Boltzmann equation in the hybrid HSE06 gives zinc-blende CdTe (F-43m, No. 216) (temperature: 300) an orientationally averaged κ_ph at room temperature from the BTE with HSE06 force constants of 6.83 W/mK, a smallest eigenvalue of κ_lat (HSE06, phonon BTE, T = 300 K) of 6.83 W/mK, a κ_L,max/κ_L,min at room temperature (HSE06, BTE) of 1.00 and an average fractional linewidth Γ/ω at room temperature from the HSE06 phonon BTE of 2.20 %. In experiments on CdTe (F-43m), the thermal conductivity is 6.2 W/(m K).